Simulation summary

compound	symmetry	theory	heat of formation [eV/atom]
ZrIr2Cu	P4/mmm	BEEF-vdW	-0.56
monoclinic In₃Ga₂As₄P	Cm, #8	DFT-r2SCAN	-0.40